{"formula": "(2×1) Si(100) with Cl on every dimer atom, one each", "case": "etch step (*Si)SiCl3 → *SiCl + SiCl2(g) (SiCl2 leaving; once the site has reacted with 2 Cl2), 1.18 nm² slab cell", "xc": "RPBE//r2SCAN+rVV10", "remark": "r2SCAN+rVV10 missed its lab check on barriers; includes the strain of a crowded layer", "kinetic barrier [eV]": 0.67, "ETS − E_products(ads) [eV]": 0.69, "maximum energy climb along the path through desorption, from any state to a later one [eV]": 0.67}